crystal	symmetry	method	r2SCAN electronic dielectric constant
NaOCN	Cm	r2SCAN meta-GGA	2.17
rhombohedral potassium hexafluorophosphate	R3̄	r2SCAN meta-GGA	1.88